Computed values

Formula, Symmetry, Case, Theory, Largest long-lived d-shell local moment in the paramagnetic state [μ_B], max. d-shell μ_inst [μ_B], Quasiparticle mass enhancement
TaRuCoGa, F-43m, -2% biaxial strain in the (111) plane, PBEsol+DMFT, 0.521, 1.475, 1.665